Calculated properties

Task: estimate the r²SCAN+D3(BJ) result for an ultrathin sheet of PbSnI<sub>6</sub> (R3) (2-layer slab).
Answer: ionization energy 6.39 eV

Q: What does PBE give for a (010)-oriented AgTlTe surface (Pnma) (t<sub>film</sub> = 4.9 Å)?
A: The ionization energy is 3.71 eV.

Task: estimate the PBEsol result for a (110)-oriented MgCdS<sub>2</sub> surface (P4/mmm) (t<sub>film</sub> = 10.6 Å).
Answer: ionization energy 4.90 eV

Task: estimate the PBE0@PBE result for a (11-20)-oriented CaCd<sub>2</sub>As<sub>2</sub> surface (P-3m1) (t<sub>film</sub> = 8.9 Å).
Answer: ionization energy 4.91 eV

Q: What does r²SCAN+D3(BJ)-ATM give for a (010)-oriented Ta<sub>2</sub>O<sub>5</sub> surface (Cmmm) (t<sub>film</sub> = 19.5 Å)?
A: The ionization energy is 5.89 eV.

Q: What does HSE06 give for a sheet of GeSb2Te4?
A: The ionization energy is 4.97 eV.

Q: What does r²SCAN give for a Bi dopant on a Sb site (BiSb) in a sheet of SnSb<sub>2</sub>Te<sub>4</sub> (1 out of 8)?
A: The ionization energy is 5.02 eV.

Task: estimate the PBE result for a (11-20)-oriented Al<sub>2</sub>O<sub>3</sub> surface (R-3) (t<sub>film</sub> = 9.6 Å).
Answer: ionization energy 7.30 eV

Task: estimate the PBEsol result for a (010)-oriented Ga<sub>3</sub>P<sub>2</sub>As surface (Imm2) (t<sub>film</sub> = 5.8 Å).
Answer: ionization energy 5.11 eV

Task: estimate the PBEsol result for a (11-20)-oriented Hg<sub>4</sub>ZnS<sub>5</sub> surface (R3m) (t<sub>film</sub> = 8.3 Å).
Answer: ionization energy 5.74 eV

Q: What does PBE+D3 give for a (0001)-oriented InGaO<sub>3</sub> surface (R-3) (t<sub>film</sub> = 18.8 Å)?
A: The ionization energy is 6.30 eV.

Q: What does PBEsol+D3(BJ) give for an ultrathin sheet of Sn<sub>2</sub>SiGeSe<sub>8</sub>?
A: The ionization energy is 5.65 eV.